At the r²SCAN level, N on B's site at the perfect screw dislocation in BN [F-43m] (Burgers vector 1/2⟨110⟩, line along ⟨110⟩, lowest-energy core found, one defect per 10.2 Å of dislocation line) shows a distance from N to its nearest atom (at the core, charge -1) of 1.33 Å, a Löwdin charge of N (at the core, charge -1) of 0.08 e, a Hirshfeld moment of N (at the core, charge -1) of 0.39 μB, a distance of its best site from the core's centre (charge -1) of 0.6 Å and an excess Voronoi volume of its best site in the clean core (charge -1) of 11.2 %. According to r²SCAN, N on As's site at the Ga core of the 90° Shockley partial in GaAs [F-43m] (Burgers vector 1/6⟨112⟩, line along ⟨110⟩, glide plane (111), core structure: glide set, with the double-period reconstruction, one defect per 16.0 Å of line) has a distance from N to its nearest atom (in the bulk, charge 0) of 2.07 Å, a Löwdin charge of N (in the bulk, charge 0) of -0.71 e and a relaxation volume (in the bulk, charge 0) of -29.3 Å³.